Computed values

1. InGaZnO4 (amorphous, low density, 4.75 g/cm³), O atom (bonded to 2 In and 1 Ga; 3.42 Å from the defect) at an O vacancy holding one H (charge +1; as H on metal; the missing O was bonded to 1 In, 1 Ga and 1 Zn; nearest metals Zn at 1.8 Å, Ga at 2.2 Å, In at 2.2 Å, Ga at 3.2 Å and Zn at 3.7 Å): LAK on r2SCAN geometries (remark: such values missed their lab check; a learned potential made the glass) ¹⁷O quadrupolar coupling constant C_Q 4.90 MHz